Computed values

Compound; Space group; Case; Functional; Remark; Result
gaseous ClOF; -; name: fluorooxochlorine; ωB97X-D3(BJ); -; "ω_harm (mode 1 of 3, numbered by increasing wavenumber) 346 1/cm; ω_harm (mode 2 of 3, numbered by increasing wavenumber) 688 1/cm; ω_harm (mode 3 of 3, numbered by increasing wavenumber) 1118 1/cm"
NH2/NH-terminated β-Si3N4(0001) (6.0 NH2 nm⁻², 6.0 NH nm⁻²); -; "band of the wag of NH2 bonded to two Si (one mode per cell) at the reacting site before the step N-MoF5* + NH3 → N-MoF4(NH2)* + HF (earlier: MoF6 binds at N-H and loses F as HF; one surface proton had also moved), cell area 1.5 nm²"; r2SCAN+rVV10; such values missed their lab check in r2SCAN+rVV10; "vibrational frequency in the harmonic approximation 1259 1/cm; harmonic wavenumber ν̃ of the deuterated analogue (D instead of H) 972 1/cm"
low quartz (silicon dioxide); -; zirconium atom occupying a silicon lattice site complexed with a hydrogen interstitial, charge -1, C1 symmetry, local vibrational mode: the 3rd highest of 4, in a phonon gap; HSE06 at r2SCAN's lattice; its lab check passed, but had no case like this; harmonic frequency calculated in the 72-atom host supercell with one k-point 982 1/cm
GaN(10-10) surface with each top-layer Ga capped by one NH2 and each top-layer N by one H; -; band of the scissor of NH2 bonded to Ga (6 modes per cell), cell area 1.0 nm²; rev-vdW-DF2; -; harmonic freq. (intensity-weighted avg.) 1514 1/cm
otherwise unpassivated Si(001)-2×1 surface; -; band of the bend of GeH bonded to three Si (2 modes per cell) at the reacting site before the step Cl* + H* → HCl(g) (at neighbouring atoms of two dimers in one row (Ge-Cl and Ge-H)), cell area 2.4 nm²; rev-vdW-DF2; -; harmonic freq. (intensity-weighted avg.) 528 1/cm
ferroelectric orthorhombic hafnia; -; nitrogen atom occupying an oxygen lattice site complexed with a hydrogen interstitial, charge 0, at a 3-fold site of O, C1 symmetry, local vibrational mode: the highest of 3, mainly a stretch of N-H; RPBE at r2SCAN's lattice; -; vibrational frequency in the harmonic approximation 3373 1/cm
ordered Hf0.5Zr0.5O2; Pc, monoclinic; fluorine atom occupying an oxygen lattice site complexed with a hydrogen interstitial, polar orthorhombic phase, Hf and Zr in alternate (001) planes, charge -2, at a 3-fold site of O, C1 symmetry, local vibrational mode: the highest of 3; PBEsol at r2SCAN's lattice; -; harmonic frequency calculated in the 96-atom host supercell with one k-point 1677 1/cm
fluorinated hexagonal La2O3(0001), with 15.0 F per nm²; -; band of the La-F stretch of F bonded to three La (one mode per cell), cell area 1.2 nm²; rev-vdW-DF2; "such values missed their lab check in r2SCAN+rVV10; one of several forms of this termination; less sure, as it couples to atoms that were held"; vibrational frequency in the harmonic approximation 349 1/cm
IGZO; P2/m, monoclinic; lithium atom occupying a zinc lattice site complexed with a silicon atom occupying a gallium lattice site, Ga and Zn ordered in rows, charge 0, C1 symmetry, local vibrational mode: the 2nd highest of 4; DFT-r2SCAN; its lab check passed, but had no case like this; "vibrational frequency in the harmonic approximation 873 1/cm; harmonic wavenumber for ²⁸Si → ³⁰Si isotopic substitution at the Si atom of the defect 862 1/cm; harmonic vibrational frequency with ¹⁸O substituted for ¹⁶O at an O site 1.64 Å from the defect Si atom 856 1/cm"
AlN(10-10) surface with each top-layer Al capped by one NH2 and each top-layer N by one H; -; "band of the bend of NH bonded to three Al (the highest in wavenumber of 4 such; one mode per cell) at the reacting site after the step N-H* + SiMe3(NMe2) → N-SiMe3* + HNMe2, cell area 0.9 nm²"; DFT-PBEsol; the product may have lower forms; vibrational frequency in the harmonic approximation 1037 1/cm
Cu2O; Pn-3m; N on O's site, charge -1, Td symmetry, local vibrational mode: the only one, 3-fold degenerate; DFT-r2SCAN; its lab check passed, but had no case like this; "vibrational frequency in the harmonic approximation 703 1/cm; harmonic wavenumber after ¹⁴N → ¹⁵N isotopic substitution at the defect N atom 685 1/cm"
4H-SiC; P63mc; As on Si's site next to C on Si's site, 4H polytype, charge +1, C1 symmetry, local vibrational mode: the 3rd highest of 6 found about its light atoms, mostly of atoms other than the defect's C, in a phonon gap; DFT-r2SCAN; "its lab check passed, but had no case like this; the defect has a further local mode, which wasn't calculated"; "vibrational frequency in the harmonic approximation 700 1/cm; harmonic frequency with ¹³C substituted for ¹²C at the defect C atom 700 1/cm"
gaseous SOF⁻; -; singlet, anion of: fluorooxosulfur; ωB97X-D3(BJ); -; "ω_harm (mode 1 of 3, numbered by increasing wavenumber) 331 1/cm; ω_harm (mode 2 of 3, numbered by increasing wavenumber) 578 1/cm; ω_harm (mode 3 of 3, numbered by increasing wavenumber) 1065 1/cm"
gaseous AlOCl⁺; -; doublet, cation of: chlorooxoaluminium; ωB97X-D3(BJ); -; "ω_harm (mode 1 of 4, numbered by increasing wavenumber) 153 1/cm; ω_harm (mode 2 of 4, numbered by increasing wavenumber) 160 1/cm; ω_harm (mode 3 of 4, numbered by increasing wavenumber) 543 1/cm; ω_harm (mode 4 of 4, numbered by increasing wavenumber) 962 1/cm"
2H-MoS2; P63/mmc; N on S's site next to Nb on Mo's site, 2H polytype, at the measured lattice, charge 0, Cs symmetry, local vibrational mode: the 3rd highest of 4; RPBE; -; vibrational frequency in the harmonic approximation 537 1/cm
gaseous C2F2⁻; -; doublet, anion of: difluoroacetylene; ωB97X-D3(BJ); -; "ω_harm (mode 1 of 6, numbered by increasing wavenumber) 271 1/cm; ω_harm (mode 2 of 6, numbered by increasing wavenumber) 288 1/cm; ω_harm (mode 3 of 6, numbered by increasing wavenumber) 536 1/cm; ω_harm (mode 4 of 6, numbered by increasing wavenumber) 941 1/cm; ω_harm (mode 5 of 6, numbered by increasing wavenumber) 1000 1/cm; ω_harm (mode 6 of 6, numbered by increasing wavenumber) 1582 1/cm"
pristine Cu(111); -; "band of the bend of CH bonded to two C (mixed with the bend of CH bonded to two C and Cu; the 6th highest in wavenumber of 8 such; one mode per cell) at the reacting site after the step aniline → NHPh* + H* (aniline dissociates at a bond to H), cell area 0.9 nm²"; r2SCAN+rVV10; "such values missed their lab check in r2SCAN+rVV10; the product may have lower forms"; vibrational frequency in the harmonic approximation 872 1/cm
beta-gallium(III) oxide; -; oxygen interstitial, charge +1, at a 3-fold site of O, C1 symmetry, local vibrational mode: the only one, mainly a stretch of O-O; DFT-r2SCAN; its lab check passed, but had no case like this; "vibrational frequency in the harmonic approximation 1153 1/cm; ω_harm (¹⁶O→¹⁸O at defect O) 1120 1/cm; localized-mode frequency in the harmonic approximation with an O at 1.33 Å from the defect's O labeled as ¹⁸O rather than ¹⁶O 1121 1/cm"
diamond (carbon); -; hydrogen interstitial, charge +1, C1 but nearly C2 symmetry, local vibrational mode: the highest of 2, an asymmetric C-H-C stretch; DFT-r2SCAN; rough, as the stretch pulls hard on its neighbours; "vibrational frequency in the harmonic approximation 3081 1/cm; harmonic frequency calculated in the 96-atom host supercell with one k-point 3069 1/cm; harmonic frequency with the defect's H replaced by D 2214 1/cm"
gaseous CrI3; -; name: chromium triiodide; ωB97X-D3(BJ); -; "ω_harm (mode 2 of 6, numbered by increasing wavenumber) 46 1/cm; ω_harm (mode 3 of 6, numbered by increasing wavenumber) 46 1/cm; ω_harm (mode 4 of 6, numbered by increasing wavenumber) 165 1/cm; ω_harm (mode 5 of 6, numbered by increasing wavenumber) 352 1/cm; ω_harm (mode 6 of 6, numbered by increasing wavenumber) 352 1/cm"
diamond-cubic Ge; Fd-3m; interstitial C, at the measured lattice, charge +1, C2v symmetry, local vibrational mode: the 2nd highest of 2; RPBE; -; harmonic frequency calculated in the 64-atom host supercell with one k-point 749 1/cm
hydroxylated α-Al2O3(0001), with 15.3 bridging OH per nm²; -; "band of the Al-O stretch of OH bonded to two Al (mixed with the motion of the slab's own bonds; 3 modes per cell) at the reacting site after the step O-H* + HfI4 → O-HfI3* + HI, 1.4 nm² cell"; r2SCAN+rVV10; "such values missed their lab check in r2SCAN+rVV10; the product may have lower forms; less sure, as it couples to atoms that were held"; "harmonic freq. (intensity-weighted avg.) 689 1/cm; harmonic wavenumber ν̃ of the deuterated analogue (D instead of H) 661 1/cm"